Calculated properties

anatase TiO2 (I41/amd) by DFT-HSE06 -> static dielectric constant 42.2 [measured: static permittivity 31 (anatase, 298 K, at 1 MHz)]
Cd4Ge3SiAs8 (P-4, #81) by r2SCAN+rVV10 -> atomic volume 24.6 Å³/atom
Li2CN2(101) surface (I4/mmm, #139) by DFT-r2SCAN -> surface energy 0.37 J/m²
TlNbI6 (R3), (11-20) surface by r2SCAN+rVV10 -> surface energy 0.19 J/m²
Ga5Al7O17 (Cm) by DFT-r2SCAN -> mass per unit volume 4.17 g cm⁻³, formation energy ΔE_cp relative to the most competing phases 46 meV per atom, atomization energy per atom 5.76 eV/atom
Ti4Sc7N12 (C2/m, #12), double counting: following, bands: r2scan, kelvin: 600, wavelength: 5000 by r2SCAN+DMFT at 600 K with no U on the anions -> paramagnetic gap from the DMFT optics calculation 0.0 eV, reflectance at a wavelength of 5000 nm from dynamical mean-field theory 93 %, DMFT absorption coefficient at 5000 nm 28.7 per μm, conductivity spectral weight from 0 to 0.5 eV in DMFT, normalised to its band-theory value 102 %, solar absorptance α_s of a planar surface (DMFT) 70 %, visible light transmittance of a 10 nm metal film (DMFT) 55 %
HfSc3N4 (Pm-3m, #221), wavelength: 633, thickness: 10 by r2SCAN, from the optical spectrum -> plasma frequency of the Drude term 5.08 eV
TaInOF4 (P4/mmm, #123) by DFT-HSE06 -> electronic dielectric constant 2.81, min. optical phonon freq. (Γ point) -85 1/cm, highest zone-centre vibrational frequency including the LO shift 779 1/cm